With PBE+D3, we obtain for fluorite-type SiO<sub>2</sub> a ΔE relative to C2/c of 1144 meV/atom.